{"formula": "MgCd3O4", "sg": "No. 65", "case": "ordered variant in Immm", "xc": "DFT-PBEsol", "E − E(Cmmm ordering) [meV per atom]": 0.000}